Computed values

crystal & system & theory & average interatomic distance in the bonds that stretch [Å] \\
\hline
(101)-oriented alpha-cristobalite SiO2 with 4.9 Q3 Si-OH surface sites per nm² & band of the Si-O stretch of O bonded to Hf and Si (mixed with the Hf-O stretch of O bonded to Hf and Si; one mode per cell) at the reacting site before the step Hf-O-H* + TiCl4 → Hf-O-TiCl3* + HCl (earlier: HfCl4 binds at O-H and loses Cl as HCl, then H2O replaces the grafted group's Cl with OH, releasing HCl (three times)), lateral cell size 1.6 nm² & rev-vdW-DF2 & 1.621 \\